CsCdP3O6 [R3] by DFT-PBEsol → mean electron effective mass 0.89 electron masses
triclinic C6H12N2O8 [P-1] by r2SCAN+D3(BJ) (remark: doubtful) → mean electron effective mass 5.78 electron masses